Calculated properties

HSE06 ΔSCF on r²SCAN geometries gives an O atom (of a hydroxyl; neighbours In at 2.08 Å (which has 4 O), In at 2.18 Å (6 O); H at 0.977 Å; 0.98 Å from the defect) at interstitial H (charge -1; as a hydroxyl; nearest metals In at 2.6 Å, Zn at 2.7 Å, In at 2.7 Å, Ga at 3.0 Å and Ga at 3.1 Å) in amorphous InGaZnO4 of low density (4.75 g/cm³) (remark: a learned potential made the glass; metals trap two of the electrons, and in HSE06 such forms are almost never as stable as charge +1; without the cell's charged background, about 0.2 eV higher per unit of positive charge) an O 1s chemical shift in binding energy, referenced to the average of all O sites in the defect-free film of 1.07 eV.